{"formula": "Ge dangling bond (backed by two O and one Ge) with Sb in place of the Ge near the interface of GeO2 on Ge(001) (model 2)", "case": "1.2 Å into the amorphous GeO2 from interface 1", "xc": "DFT-HSE06", "remark": "one site in one model; shallow levels aren't counted", "charge state stable for all Fermi levels in the Ge band gap [e]": 0.00}